Simulation summary

At the PBEsol level, intermetallic Fe2MnNi2 (R-3m, no. 166) (remark: doubtful) shows a heat of formation of 0.01 eV/atom.
At the RPBE level, L10 PdZn (P4/mmm, no. 123) shows a heat of formation of -0.55 eV/atom.
At the PBE level, Pb2OF2 (Cmmm) (remark: doubtful: it includes the strain energy of another functional's geometry) shows a heat of formation of -1.68 eV/atom.
According to LDA, B1 CdTe has a heat of formation of -0.23 eV/atom. Experimentally, CdTe (F-43m) has a formation enthalpy of -102.6 kJ/mol (298 K).
According to MACE-MPA-0 (machine-learned potential), yttrium gallium aluminum oxide (YGaAl2O6) (R32, no. 155) (R32-ordered, unlike-pair fraction 100%) has a heat of formation of -2.85 eV/atom.
At the PBE+U level, lithium lead iron fluoride (LiPbFeF6) (P-31c, no. 163) shows a heat of formation of -2.83 eV/atom.
At the r2SCAN+D3(BJ) level, Na2HCl (R-3m) (remark: doubtful: it includes the strain energy of another functional's geometry) shows a heat of formation of -1.19 eV/atom.
At the PBE level, Cd3Zn3C2Te2 (Cmm2, no. 35) shows a heat of formation of 0.43 eV/atom.
According to r2SCAN+SOC, ordered Ga0.5Al0.5As (P3m1, no. 156) has a heat of formation of -0.54 eV/atom.
According to LDA, δ-TiN has a heat of formation of -2.22 eV/atom. Experiment gives TiN (Fm-3m) a formation enthalpy of -336 kJ/mol (NaCl type, 298 K).
At the PBE level, magnesium tin zinc oxide (MgSnZn2O4) (C2/m, no. 12) shows a heat of formation of -1.46 eV/atom.
According to r2SCAN+rVV10, indium zinc fluoride (In2ZnF4) (I4/mmm, no. 139) (remark: doubtful: it includes the strain energy of another functional's geometry) has a heat of formation of -2.09 eV/atom.
According to MACE-MPA-0 (machine-learned potential), MnNiSe2 (P-3m1) has a heat of formation of -0.31 eV/atom.
According to PET-OMat-S (machine-learned potential), intermetallic Fe2Co2Pd3Ni (P2/m, no. 10) has a heat of formation of 0.00 eV/atom.
According to r²SCAN, lithium mercury iodide (Li2HgI4) (I-4, no. 82) has a heat of formation of -1.09 eV/atom.
According to MACE-MPA-0 (machine-learned potential), Mg2HfSnO6 (I4/m) has a heat of formation of -2.46 eV/atom.
At the PET-MAD-S 1.6 (machine-learned potential) level, Ge3Sb5 (P4mm, no. 99) shows a heat of formation of 0.21 eV/atom.
At the PBE level, HfZr3O8 (I-42m) (remark: doubtful: it includes the strain energy of another functional's geometry) shows a heat of formation of -3.41 eV/atom.
According to PET-MAD-S 1.6 (machine-learned potential), potassium strontium iodide (KSrI3) (P4/mbm, no. 127) has a heat of formation of -1.96 eV/atom.
At the LDA level, CrMoB8 (C2/m) (remark: doubtful: it includes the strain energy of another functional's geometry) shows a heat of formation of -0.25 eV/atom.
At the PBEsol level, Sc3CuS3Te2 (P-62m, no. 189) shows a heat of formation of -0.99 eV/atom.
At the r²SCAN level, Sc2GaAlO6 (P-6m2) (remark: doubtful: it includes the strain energy of another functional's geometry) shows a heat of formation of -3.29 eV/atom.
According to vdW-DF-C09, intermetallic CoNiCu2 (P4mm, no. 99) (remark: doubtful: it includes the strain energy of another functional's geometry) has a heat of formation of 0.05 eV/atom.
According to PBE, Fe2HfSi2 (Pbcm) has a heat of formation of -0.67 eV/atom.
According to PBEsol, Sn2N (I41/amd) has a heat of formation of 0.35 eV/atom.
According to r²SCAN, SnCSi (Cm, no. 8) (remark: doubtful: it includes the strain energy of another functional's geometry) has a heat of formation of 0.41 eV/atom.
According to r2SCAN+rVV10, Zr4CdGeC2 (P-6m2, no. 187) (remark: doubtful: it includes the strain energy of another functional's geometry) has a heat of formation of -0.81 eV/atom.
According to LDA, Cs2Cu3ZrF12 (R-3m) (remark: doubtful: it includes the strain energy of another functional's geometry) has a heat of formation of -2.57 eV/atom.
At the PBE level, cadmium mercury selenide (Cd5HgSe6) (P3m1, no. 156) (remark: doubtful: it includes the strain energy of another functional's geometry) shows a heat of formation of -0.54 eV/atom.
At the rSCAN level, zirconium tungsten nitride (ZrWN2) (P-6m2, no. 187) (remark: doubtful: it includes the strain energy of another functional's geometry) shows a heat of formation of -0.91 eV/atom.
At the PET-MAD-S 1.6 (machine-learned potential) level, Ga3BSb4 (P3m1, no. 156) shows a heat of formation of 0.03 eV/atom.
At the PBEsol level, yttrium lutetium tantalum oxide (YLuTa2O8) (P2, no. 3) shows a heat of formation of -3.39 eV/atom.